r2SCAN meta-GGA gives the (0001) facet of lutetia (Lu2O3) (P-3m1) (film 16.9 angstroms in thickness) (remark: doubtful: it includes the strain energy of another functional's geometry) a γ_surf of 0.9 J/m2.
PET-OMAD-S (machine-learned potential) gives the (100) facet of Ga2AlP2Sb (I-4m2) (film 4.1 angstroms in thickness) a γ_surf of 0.6 J/m2.
PET-MAD-S 1.6 (machine-learned potential) predicts that the (11-20) surface of Ge2SiC (P3m1) (9.0 Å film) has a γ_surf of 0.8 J/m2.
EAM (force field) predicts that the (0001) facet of Ta2WCo9 (R-3m) (film 6.1 angstroms in thickness) has a γ_surf of 2.2 J/m2.
GGA-PBE gives the (10-10) facet of 1T-palladium ditelluride (film 7.1 angstroms in thickness) a γ_surf of 0.3 J/m2.
PBE+D3 predicts that the (010) facet of silver sulphide (Ag2S) (Cmcm) (film 13.9 angstroms in thickness) (remark: doubtful: it includes the strain energy of another functional's geometry) has a γ_surf of 0.6 J/m2.
PET-OMat-S+D3(BJ) (machine-learned potential) predicts that the (100) facet of monoclinic GaAlO3 (film 17.7 angstroms in thickness) has a γ_surf of 0.7 J/m2.
GGA-PBEsol predicts that the (110) facet of 3C-gallium(III) phosphide (film 11.6 angstroms in thickness) has a γ_surf of 0.9 J/m2. Measurements on it find a surface energy of 0.94 J/m² ((110) face, fracture energy, fracture experiments).
GGA-PBEsol predicts that the (100) surface of epsilon-Cu3Sn (Pmmn) (8.5 Å film) has a γ_surf of 1.1 J/m2.
PET-OMat-S (machine-learned potential) gives the (001) facet of FeCo4 (C2/m) (film 10.5 angstroms in thickness) a γ_surf of 2.6 J/m2.
GGA-PBE gives the (11-20) facet of ordered In0.5Ga0.5As0.5Sb0.5 (R3m) (film 6.6 angstroms in thickness) a γ_surf of 0.3 J/m2.
SevenNet-l3i5 (machine-learned potential) gives the (11-20) surface of KTiS2 (R-3m) (3.7 Å film) a γ_surf of 0.2 J/m2.
GGA-PBEsol predicts that the (11-20) facet of Ge4Si3C (P3m1) (film 3.7 angstroms in thickness) has a γ_surf of 0.6 J/m2.
r2SCAN meta-GGA gives the (110) facet of ordered TiGa0.5Al0.5 (Pmmm) (film 9.2 angstroms in thickness) (remark: doubtful: it includes the strain energy of another functional's geometry) a γ_surf of 1.8 J/m2.
GGA-PBE predicts that the (110) facet of VPtNi (Imm2) (film 8.7 angstroms in thickness) has a γ_surf of 2.1 J/m2.
PET-MAD-S 1.6 (machine-learned potential) predicts that the (001) facet of niobium monohydride (NbH) (I4/mmm) (film 5.9 angstroms in thickness) has a γ_surf of 2.6 J/m2.
GGA-PBE gives the (10-10) facet of platinum ditelluride (PtTe2) (P-3m1) (film 14.0 angstroms in thickness) (remark: doubtful: it includes the strain energy of another functional's geometry) a γ_surf of 0.5 J/m2.
PET-OMat-S (machine-learned potential) predicts that the (010) facet of NbW2 (Cmmm) (film 6.8 angstroms in thickness) has a γ_surf of 2.9 J/m2.
r2SCAN meta-GGA gives the (001) surface of PtSn4 (Ccce) (9.6 Å film) (remark: doubtful: it includes the strain energy of another functional's geometry) a γ_surf of 0.7 J/m2.
MACE-MPA-0 (machine-learned potential) gives the (001) facet of InSn2 (P21) (film 9.0 angstroms in thickness) (remark: doubtful) a γ_surf of 0.4 J/m2.
r2SCAN meta-GGA predicts that the (0001) facet of β-silicon nitride (P63/m) (film 4.3 angstroms in thickness) (remark: doubtful: it includes the strain energy of another functional's geometry) has a γ_surf of 3.2 J/m2. Measurements on Si3N4 (phase not stated) find a mean surface energy of 1.8 J/m² (powder, clean, not oxidised).
GGA-PBEsol gives the (0001) facet of yttria (Y2O3) (R-3c) (film 7.6 angstroms in thickness) (remark: doubtful: it includes the strain energy of another functional's geometry) a γ_surf of 1.4 J/m2. As measured, Y2O3 (cubic, Ia-3) has a mean surface energy of 1.66 J/m² (surface enthalpy).
PET-OMat-S (machine-learned potential) gives the (010) facet of ordered Ta0.5Nb0.5Al3 (C2/m) (film 3.8 angstroms in thickness) a γ_surf of 1.8 J/m2.
GGA-PBE gives the (100) facet of ordered Si1.5Ge0.5C (I-4m2) (film 6.5 angstroms in thickness) (remark: doubtful: it includes the strain energy of another functional's geometry) a γ_surf of 1.2 J/m2.
GGA-PBE gives the (10-10) facet of ordered In0.5Ga0.5N (R-3m) (film 5.5 angstroms in thickness) a γ_surf of 1.0 J/m2.
BLYP predicts that the (110) facet of β-gallium(III) nitride (film 6.4 angstroms in thickness) (remark: doubtful: it includes the strain energy of another functional's geometry) has a γ_surf of 1.5 J/m2.
PET-OMAD-S (machine-learned potential) predicts that the (010) facet of marcasite iron(II) disulfide (Pnnm) (film 5.4 angstroms in thickness) has a γ_surf of 1.4 J/m2.
PW91 gives the (11-20) surface of hexagonal LiO (P63/mmc) (7.9 Å film) (remark: doubtful: it includes the strain energy of another functional's geometry) a γ_surf of 1.0 J/m2.
GGA-PBE gives the (11-20) facet of CoFe (R-3m) (film 3.8 angstroms in thickness) a γ_surf of 2.3 J/m2.
PBE+D3 predicts that the (110) surface of zinc-blende InP (F-43m) (8.2 Å film) (remark: doubtful: it includes the strain energy of another functional's geometry) has a γ_surf of 0.8 J/m2. Measurements on it find a surface energy of 0.86 J/m² ((110) face, fracture surface energy).
PET-OMAD-S (machine-learned potential) predicts that the (001) facet of alpha-gallium (film 13.4 angstroms in thickness) has a γ_surf of 0.7 J/m2. Measurements on Ga (Cmce) find a mean surface energy of 0.767 J/m² (283 to 293 K).
r2SCAN meta-GGA gives the (100) facet of HfNbNO3 (P21) (film 9.9 angstroms in thickness) a γ_surf of 1.5 J/m2.